We ran rev-vdW-DF2 on the reaction Mo(PhMe)2* → Mo(cyclo[C(CH2)CHCHCHCHCH])(PhMe)* + H* on Mo(110) precovered with 9.1 CO per nm² (1.75 nm² cell) and found that its C-H distance in the transition state (breaking bond) is 1.53 Å, its magnitude of the transition state's imaginary frequency (rigid slab) is 902 cm-1, its net Bader charge on the adsorbate in the transition state is -0.16 e and its zero-point correction to the forward barrier is -0.14 eV.